First-principles data

* cubic barium titanate (space group Pm-3m, cubic): DFT-LDA highest zone-centre vibration of the computed cell 771.4 cm⁻¹
* In$_{4}$PbS$_{3}$ (space group I4/mmm, tetragonal): PET-MAD-S 1.6 (machine-learned potential) elastic constant C11 102.4 GPa, elastic constant C12 24.30 GPa, elastic constant C13 28.70 GPa, elastic constant C33 121.6 GPa, elastic constant C44 -15.77 GPa
* PbZn3Se2Te2 (space group Cm), on the lattice of CdZn3Se2Te2: DD-r2SCANH calculated band gap 1.65 eV
* CdMg$_{2}$O$_{4}$Zn (space group I-42m, tetragonal), +2.4% biaxial strain parallel to (001): GGA-PBEsol static dielectric constant 8.3
* C$_{2}$MoSc (space group P6$_{3}$/mmc, hexagonal): r²SCAN formation energy -0.52 eV/atom
* Cd$_{3}$STe$_{3}$Zn (space group P3m1, trigonal): GGA-PBEsol volume 30.3 Å³/atom
* ScMoSnN (space group P-6m2): SevenNet-0 (machine-learned potential) formation energy -0.75 eV/atom
* LuY3Ag2 (space group P4/mmm): r²SCAN density of states within about 0.2 eV of the Fermi level 0.939 states/eV per atom, Drude plasma energy (mean over directions) 3.576 eV, Drude plasma energy (in the basal plane) 4.150 eV, Drude plasma energy (along c) 1.979 eV, resistivity times mean free path, ρλ (mean over directions) 15.12 10⁻¹⁶ Ω m², resistivity times mean free path, ρλ (in the basal plane) 11.41 10⁻¹⁶ Ω m²
* In4AlPAs4 (space group I-4m2): TASK hole mass (harmonic mean over directions) 0.173 m_e
* Na2MnSnSTe3 (space group Cm): PET-OMat-S (machine-learned potential) formation energy -0.51 eV/atom
* F$_{2}$O$_{6}$P$_{2}$Te (space group P-3, trigonal), +0.5% biaxial strain parallel to (0001): r2SCANh calculated band gap 4.99 eV
* CdCs$_{2}$La$_{2}$Se$_{6}$Zn (space group Amm2, orthorhombic): ωB97X calculated band gap 7.61 eV
* BaNi2P2 (space group I4/mmm), +3.6% biaxial strain in the (001) plane: r²SCAN volume 19.0 Å³/atom
* BaN$_{2}$SrZn (space group I4mm, tetragonal): r²SCAN (remark: doubtful: two programs disagree under PBEsol) electron effective mass 0.76 m_e
* RuAl3 (space group P4/nmm): r2SCAN-L density of states within about 0.2 eV of the Fermi level 0.515 states/eV per atom
* Ga$_{6}$La$_{2}$PtRh (space group Amm2, orthorhombic): optPBE-vdW density of states within about 0.4 eV of the Fermi level 0.523 states/eV per atom
* As$_{3}$I$_{4}$PTe$_{4}$ (space group P3m1, trigonal), +1.6% strain applied along the [1-100] axis: r2SCAN+D3(BJ) mean transverse strain -0.424 %
* PtTa$_{2}$Ti (space group Ama2, orthorhombic): HSE volume 16.6 Å³/atom
* Al$_{3}$GaN$_{2}$P$_{2}$ (space group P3m1, trigonal): MACE-MPA-0 (machine-learned potential) lowest optical phonon at the zone centre (negative if imaginary) 82.41 cm⁻¹
* AsGa$_{3}$InSb$_{3}$ (space group P3m1, trigonal): r²SCAN (remark: without LO-TO splitting) highest zone-center phonon 246 cm-1
* lead orthosilicate (space group I4/mmm, tetragonal): vdW-DF3-opt2 electron effective mass 0.33 m_e
* Ta$_{3}$V (space group Cmcm, orthorhombic): HSE density of states within about 0.2 eV of the Fermi level 1.157 states/eV per atom
* Zr2Ge (space group I4/mcm): GGA-PBEsol (remark: doubtful: two programs disagree under PBEsol) resistivity at 300 K 20.2 μΩ cm
* ClH$_{2}$S$_{2}$Y (space group P2$_{1}$/m, monoclinic): GGA-PBEsol hole mass (harmonic mean over directions) 0.870 m_e, highest zone-centre vibration of the computed cell 2544 cm⁻¹